## GaIn2Ti9N3 (P-3m1, #164)
GGA-PBEsol results
E_form: -1.03 eV/atom

## MgY2Se3 (I4/mmm)
mBEEF results
remark: doubtful: it includes the strain energy of another functional's geometry
E_form: -1.67 eV/atom

## AlGa5As4Sb2 (Pmm2, #25)
MACE-MPA-0 (machine-learned potential) results
E_form: -0.28 eV/atom

## Ga3In3SSe5 (Cm, #8)
r²SCAN+D3(BJ) results
E_form: -0.67 eV/atom